First-principles data

PBEsol gives the neutral point defect La_i in LaAu4AgGa2 (space group R-3m) (32-site supercell) a density of states within about 0.4 eV of the Fermi level of 0.401 states/eV per atom.